Computed values

Si(111) capped by a monolayer of F, one on each topmost Si, etch step (*Si)3SiF + Cl(g) → (*Si)2SiClF + *Si• (Cl• breaking the Si-Si back bond), A = 1.15 nm² per surface cell by RPBE//r2SCAN+rVV10 (remark: r2SCAN+rVV10 missed its lab check on barriers; a barrierless path may exist; its electronic state is in doubt; semilocal DFT tends to lower or remove radicals' barriers; the saddle may be that of another motion; without the halogen atom's spin-orbit coupling) => transition state energy with respect to the separated reactants -0.85 eV